Computed values

Cu$_2$ZnSiS$_2$Se$_2$ in Fmm2 by rev-vdW-DF2 (remark: doubtful: it includes the strain energy of another functional's geometry) -> energy of formation -0.5 eV/atom